Computed values

Crystal; Space group; Method; Result
NbMnNiAl; F-43m; LDA; "density of states within about 0.2 eV of the Fermi energy 0.818 states/eV per atom; average Fermi velocity 2.792 10⁵ m/s"
Zn7Sn; Fm-3m; PBEsol; density of states within about 0.2 eV of the Fermi energy 0.299 states/eV per atom
Sc3Sn; Pm-3m; r2SCAN; "density of states within about 0.2 eV of the Fermi energy 2.011 states/eV per atom; average Fermi velocity 2.051 10⁵ m/s; polycrystalline shear modulus in the Voigt-Reuss-Hill approximation 29.58 GPa; Hill-averaged Young's modulus 77.43 GPa; elastic constant C11 91.51 GPa; elastic constant C12 55.37 GPa"
Ti2CrIr2NiGa2; P-4m2; PBEsol+SOC; "density of states within about 0.2 eV of the Fermi energy 0.555 states/eV per atom; highest spin moment of any atom 1.407 μ_B; highest atom-resolved orbital moment mL in absolute value 0.032 μ_B"